First-principles data

* non-crystalline Al2O3 with 7.2 surface OH groups per square nanometer, reaction [C2H5S2]* + MoO2Cl2 → Cl* + [C2H5S2]MoO2Cl at a full inhibitor layer of 1,2-ethanedithiol (bound by ethanedithiol + OH* → C2H5S2* + H2O; 2.7 per nm²), 1.11 nm² surface unit cell, gas-phase pressure of 10 Pa: transition-state theory on rev-vdW-DF2//r²SCAN+rVV10 (remark: not checked against measurements; in the adsorbed product the ligand only bridges to the surface; one patch of a glass that a learned potential made; the separated products may be too high; the slab has a lower form; with estimated vibrations) Arrhenius activation energy for desorption of the gaseous product at 400 °C 0.98 eV, common logarithm of k_des in s⁻¹ for the volatile product at 400 °C 12.7
* non-crystalline HfO2 with 6.7 surface OH groups per square nanometer, reaction C4H4N* + H2O → pyrrole + OH* at a full inhibitor layer of pyrrole (bound by pyrrole + OH* → C4H4N* + H2O; 3.3 per nm²), 1.19 nm² surface unit cell, gas-phase pressure of 10 Pa: transition-state theory on HSE06-D3(BJ)//r²SCAN+rVV10 (remark: r2SCAN+rVV10 missed its lab check on layers' densities and losses; one patch of a glass that a learned potential made) Arrhenius activation energy for desorption of the gaseous product at 250 °C 0.94 eV, common logarithm of k_des in s⁻¹ for the volatile product at 250 °C 7.6
* methylated amorphous SiO2 (a model of SiOCH), with 2.8 Si-CH3 and 1.4 OH per nm², reaction O-H* + Ru(EtCp)(dmpd) → O-Ru(EtCp)* + Hdmpd (Ru(EtCp)(dmpd) = (2,4-dimethylpentadienyl)(ethylcyclopentadienyl)ruthenium) at a full inhibitor layer of acetic acid (bound by AcOH + OH* → C2H3O2* + H2O; 0.7 per nm²), 1.45 nm² cell, gas at 10 Pa: transition-state theory on ωB97M-V//r²SCAN+rVV10 (remark: not checked against measurements; one patch of a glass that a learned potential made; the slab may have a lower form; with estimated vibrations) Arrhenius activation energy for desorption of the gaseous product at 250 °C 1.21 eV, common logarithm of k_des in s⁻¹ for the volatile product at 250 °C 8.0
* a-Si3N4 surface at coverages of 4.3 nm⁻² for F and 4.3 nm⁻² for NH, reaction Mo(CO)6 → Mo(CO)5* + CO, 1.16 nm² surface unit cell, gas-phase pressure of 10 Pa: transition-state theory on r²SCAN+rVV10 (remark: not checked against measurements; its edge-sharing tetrahedra may be unusually reactive; one patch of a glass that a learned potential made; the slab has a lower form) Arrhenius activation energy for desorption of the gaseous product at 250 °C 0.16 eV, log10(ν_des / s⁻¹) of the gaseous product at 250 °C 14.5, common logarithm of k_des in s⁻¹ for the volatile product at 250 °C 12.9